Computed values

MnZnGa2 (P4/mmm) by r2SCAN -> mean Bader charge (Mn) 0.49 e, mean Bader charge (Zn) -0.05 e, mean Bader charge (Ga) -0.22 e
AlTi2VO6 (aluminum titanium vanadium oxide) (P1) by r2SCAN+U shifted to the HSE06 gap -> refractive index at long wavelengths 2.53, electronic permittivity 6.42, refractive index at 589 nm 3.22, birefringence at long wavelengths 0.189, birefringence at 589 nm 1.671, onset of direct absorption at 1 per μm 1.67 eV
MgRuIr2Ga4 (R-3m) by r2SCAN -> elastic constant (C11) 268 GPa, elastic constant (C12) 162 GPa, elastic constant (C13) 117 GPa, elastic constant (C33) 275 GPa, elastic constant (C44) 60.3 GPa, elastic constant (C14) -25.0 GPa
Ca4TiTa3N8 (calcium titanium tantalum nitride) (R-3m) by r2SCAN -> nearest neighbours (Ta–N) 2.15 Å, nearest neighbours (Ti–N) 2.17 Å, nearest neighbours (Ca–N) 2.42 Å
La2NiIr4P3 (lanthanum nickel iridium phosphide) (P-4m2) by r2SCAN -> magnetisation 0.036 T, spin polarisation at Fermi level -15 %
Rb2AgBi (Cmcm) by r2SCAN+rVV10 shifted to the HSE06 gap -> refractive index at long wavelengths 2.76, electronic permittivity 7.63, refractive index at 589 nm 4.03, birefringence at long wavelengths 0.524, birefringence at 589 nm 1.027, onset of direct absorption at 1 per μm 1.81 eV
Y4Sb2PSe (P2/m) by r2SCAN+rVV10 -> reflectance (450 nm) 34 %, reflectance (550 nm) 33 %, reflectance (633 nm) 34 %, reflectance (650 nm) 34 %
FeCoAl12 intermetallic (Amm2) by r2SCAN -> unscreened plasma energy of free electrons 3.57 eV, least unscreened plasma energy over polarisations 2.95 eV, lowest plasmon 17.42 eV, plasmonic quality −ε1/ε2 at 633 nm 0.12, sunlight absorbed by an opaque piece 33 %, daylight through a 10 nm film 11 %
GaAsO4 (I4_1md) by r2SCAN -> electron density of states mass 0.27 m_e, effective density of conduction states at 300 K 3.4e+18 per cm³, distance to the next conduction band 3.68 eV, hole mass 1.5 m_e, hole density of states mass 1.5 m_e, effective density of valence states at 300 K 4.7e+19 per cm³
Sc4SbAs2Se (P2/m) by r2SCAN -> mean Bader charge (Sc) 1.64 e, mean Bader charge (Sb) -1.57 e, mean Bader charge (As) -1.78 e, mean Bader charge (Se) -1.43 e
Co3B7O13I (R3c) by r2SCAN+U -> largest spin moment within a sphere 2.58 μB, mean spin splitting in the top 1 eV of filled states 0.017 eV, mean spin splitting in the bottom 1 eV of empty states 0.012 eV, best other order less best altermagnet 2.6 meV per magnetic atom
Na4Pt3O8 (sodium platinum oxide) (R-3m) by r2SCAN -> r2SCAN gap without the coupling 1.41 eV
Fr4BeBi2 intermetallic (R-3m) by r2SCAN+rVV10 -> electron density of states mass 0.21 m_e, effective density of conduction states at 300 K 2.3e+18 per cm³, distance to the next conduction band 1.42 eV, hole mass 1.2 m_e, hole density of states mass 2.6 m_e, effective density of valence states at 300 K 1e+20 per cm³
Ca5Au4In intermetallic (P4/mmm) by r2SCAN -> volume 24.4 Å³/atom
Ba3Ti2NbO9 (P-3m1) by r2SCAN+U -> field gradient Vzz (Nb) -0.23 ×10²¹ V/m², field gradient's asymmetry (Nb) 0.00, quadrupole coupling size (Nb) 1.78 MHz, highest NQR line (Nb) 0.297 MHz
Sc5Zn24 intermetallic (I-43m) by r2SCAN -> permittivity at 633 nm (ε1) -4.5, permittivity at 633 nm (ε2) 24